| Formula | System | Theory | Remark | Surface-normal component of the infrared intensity per cell [km/mol] |
|---|---|---|---|---|
| α-cristobalite SiO2(101) with 4.9 single silanols per nm² | band of the rock of CH3 bonded to Hf (the higher in wavenumber of 2 such; one mode per cell) at the reacting site after the step O-H* + HfCp2Me2 → O-Hf(C5H5)2Me* + CH4, 1.6 nm² cell | rev-vdW-DF2 | not checked against measurements; the product may have lower forms | 0.1 |